First-principles data

[PBEsol] Ag2F3LiMoO3 (R3): cell volume per atom = 12.9 A^3/atom